DFT results

substitutional Cu on the Al site at the Σ3 (112)[1-10] symmetric tilt grain boundary of CsCl-type RuAl, area per solute atom of 0.87 nm²; DFT (r2SCAN) (remark: not checked against measurements; a lower, rearranged form isn't counted; the host has moments that may be an artifact); E_seg,min (from a substitutional site in bulk RuAl, negative if bound) -0.35 eV